Computed values

| Crystal | Space group | Case | Theory | Remark | Result |
|---|---|---|---|---|---|
| O-deficient site (V_O) with 2 H added, close to the monoclinic HfO2(001)/a-SiO2 interface | - | interface 1, 0.2 Å deep in the monoclinic HfO2 | DFT-r2SCAN | one site in one model; not checked against measurements | binding energy (positive if bound) relative to 2 free H atoms (charge 0 before and after) 5.61 eV; binding energy (positive if bound) relative to 2 free H atoms (charge -1 before and after) 5.63 eV; binding energy (positive if bound) relative to 2 free H atoms (Fermi level at the CBM of monoclinic HfO2) 6.09 eV |
| Ge(100)-(2×1) surface made up of H–Ge–Ge–SH dimers with all SH groups on one side of the row | - | gain peak (mostly the antisymmetric deformation of CH3 bonded to N; the higher in wavenumber of 2 such) in the infrared difference spectrum (after less before, reacting groups only, field normal to the surface, 20 cm-1 line width) of the step S-H* + Hf(NMe2)4 → S-Hf(NMe2)3* + HNMe2, 1.3 nm² supercell | r2SCAN+rVV10 | not checked against measurements; the product may have lower forms | infrared intensity gained (per cell, as that of one line of the same height) 9.4 km/mol |
| baddeleyite (zirconia) | - | nitrogen at an interstitial site, μ_tot(q = +2) = 1 μB, μ_tot(q = +1) = 0 μB | r2SCAN + one-dimensional multiphonon theory with HSE06 coupling | the host also self-traps holes; from an extrapolated curve; depends on where the coupling is taken; such values missed their lab check badly, and real capture can be far faster | direct multiphonon capture cross-section at 300 K (hole capture at charge +1) 2.3e-16 cm² |
| a-InGaZnO (In:Ga:Zn = 5:1:3) | - | In atom (neighbours O at 2.08, 2.11, 2.14, 2.17 and 2.21 Å; nearest metal Zn at 3.00 Å; 2.44 Å from the defect) at an O vacancy (charge +2; the missing O was bonded to 3 In and 1 Zn; nearest metals Zn at 2.2 Å, In at 2.4 Å, In at 2.5 Å, In at 2.6 Å and In at 3.0 Å) | DFT-r2SCAN | such values missed their lab check, which had only other elements; a learned potential made the glass | quadrupole coupling C_Q of ¹¹⁵In 202 MHz; field-gradient asymmetry η 0.48 |
| a-InGaZnO (In:Ga:Zn = 3:1:2) | - | Zn atom (bonded to 3 O and 1 H; to 4 O without the defect; 1.88 Å from the defect) at an O vacancy holding two H (charge +2; as one H on metal and a hydroxyl; the missing O was bonded to 1 In and 2 Zn; nearest metals Zn at 1.9 Å, Zn at 2.0 Å, In at 2.1 Å, In at 3.3 Å and Ga at 3.4 Å) | LAK on r2SCAN geometries | such values missed their lab check; a learned potential made the glass | quadrupole coupling C_Q of ⁶⁷Zn 19.0 MHz |
| IGZO | No. 10 | complex formed by a zinc-on-gallium antisite defect and a tungsten-on-indium substitution, Ga and Zn ordered in rows, charge 0, spin 1, on the In site with 6 O at a mean 2.19 Å, about Cs symmetry, nucleus: In with 6 O at 2.14 to 2.24 Å, 3.34 Å from the atom with the most spin, mean of 2 alike | PBEsol on HSE06 geometries | sensitive to the k-mesh | quadrupole coupling eQVzz/h of ¹¹⁵In 147 MHz; net spin on the atom (in its Voronoi cell) 0.027 electrons |
| β-Si3N4(0001) with surface Si-H and NH densities of 6.0 and 6.0 nm⁻² | - | etch step (*N)2(*NH)SiH + H2O(g) → (*N)2(*NH)Si(OH) + H2(g) (H2O replacing H), 1.50 nm² supercell | r2SCAN+rVV10 | - | highest occupied level of the slab (after the step, with any gaseous product gone, relative to vacuum) -5.02 eV; lowest unoccupied level of the slab (after the step, with any gaseous product gone, relative to vacuum) -0.59 eV; change in the cell's outward dipole (after the step, with any gaseous product gone, from the surface before the step) 0.11 e Å |
| conversion of 5 gaseous MoI4, 3 gaseous SiCl4 and 6 gaseous H2 into solid Mo5Si3, 10 gaseous I2 and 12 gaseous HCl | - | - | optB88-vdW//rev-vdW-DF2 | this method missed its lab check, putting depositions too far uphill | electronic reaction energy 12.69 eV; reaction free energy with each gas at 1 bar (200 °C) 7.86 eV; reaction free energy with each gas at 1 bar (300 °C) 6.89 eV; reaction free energy with each gas at 1 bar (400 °C) 5.94 eV |
| Ni(CO)4* ⟶ Ni(CO)3* + CO* on Al/Ni-terminated NiAl(110) with a prior CO areal density of 4.3 per nm² | - | 0.94 nm² surface supercell | harmonic transition-state theory on rev-vdW-DF2 | this method missed its lab check on clean surfaces' barriers; any barrier to entering the layer is left out; may be too fast, as any rise to the separated fragments isn't counted | log10 of the reaction probability per collision from the gas (300 °C, if the layer doesn't block it) 0.0 |
| InAlP2 | No. 115 | tungsten-on-aluminum substitution | DFT-r2SCAN | this charge state isn't settled | distance from the W atom to its nearest neighbour, P (charge 0) 2.36 Å; displacement of the W atom from the lattice site (charge 0) 0.00 Å |
| aqueous oxidation of the Si-Si bond of Si(OH)3-SiH2PH2 (a cluster model of phosphorus-doped silicon) by H2O2 | - | 3 extra explicit H2O, [etchant] = 1 M, multistep oxidation pathway | PBE0-D3(BJ)/SMD//B3LYP-D4 | this method missed its lab check | Gibbs energy of the reactant complex relative to the separated reactants (25 °C) 20.5 kJ/mol; Gibbs energy of the first transition state relative to the separated reactants (Si-O forms and H transfer, 25 °C) 73.5 kJ/mol; Gibbs energy of the first intermediate relative to the separated reactants (adduct, 25 °C) 67.6 kJ/mol; Gibbs energy of the second intermediate relative to the separated reactants (adduct, 25 °C) 61.1 kJ/mol; Gibbs energy of the third transition state relative to the separated reactants (Si-O forms, Si-Si breaks, O-O breaks and 2 H transfers, 25 °C) 91.6 kJ/mol; Gibbs energy of the product complex relative to the separated reactants (25 °C) -514.3 kJ/mol |
| (001) facet of SnF4 | - | reaction Sn* + 4 F* + N2H4(g) → Sn vacancy + SnF4(N2H4)(g) at a top Sn atom (originally bonded to 6 F), surface unit cell of 1.65 nm² | HSE06-D3(BJ)//r2SCAN+rVV10 | not checked against measurements | overall reaction energy per atom removed 2.74 eV |
| gallium antimonide | No. 216 | Be_Ga substitutional defect at a 30° Shockley partial with Ga core, Burgers vector 1/6⟨112⟩, line along ⟨110⟩, glide plane (111), core structure: glide set, with its core atoms paired along the line, one defect per 17.3 Å of line | HSE06 on r2SCAN geometries | the same calculation in r2SCAN missed its lab check in Si; only the best place tried, as it's hardly bound or is repelled; includes the potential of a charged line, which depends on the cell; an electronic state is unsure | binding energy to the dislocation (positive if they attract, charge -1) -0.08 eV |
| rutile tin dioxide | - | rhenium-on-tin substitution, μ_tot(q = +1) = 2 μB, μ_tot(q = 0) = 3 μB | HISS | such values missed their lab check | vertical emission energy if radiative (electron capture at charge +1) 0.18 eV; vertical photoionization energy (electron release from charge 0) 2.20 eV; vertical emission energy if radiative (hole capture at charge 0) 1.85 eV; vertical photoionization energy (hole release from charge +1) 3.87 eV |
| NiCl2(10-14) surface with one added formula unit of NiCl2 | - | reaction Ni* + 2 Cl* + C2H6(g) → NiCl(C2H5)(g) + HCl(g) at the added Ni atom (originally bonded to 4 Cl), surface unit cell of 1.44 nm² | RPBE//r2SCAN+rVV10 | r2SCAN+rVV10 missed its lab check on which materials etch; another spin state is close in energy; its electronic state is in doubt | overall reaction energy per atom removed 1.58 eV |
| bare Si(111) reconstructed 2×2 with adatoms and rest atoms | - | surface Si atom (bonded to 3 Si, and to Cl of the adsorbate; 0.2 Å above the adsorbate-free surface's top heavy atom) beside reacted SiH2Cl2 (split into ClH2Si (on Si) and Cl (on Si)), adsorbate coverage of 0.65 per nm² | HSE06 ΔSCF on r2SCAN+rVV10 geometries | its lab check passed, but had no case like this; the real surface's full reconstruction is left out; other products may be lower | core-level Si 2p3/2 binding energy (from the vacuum level of the adsorbate-free surface, calibrated to one measured line) 105.17 eV; core-level Si 2p3/2 binding-energy shift (relative to the substrate's own line) 1.06 eV |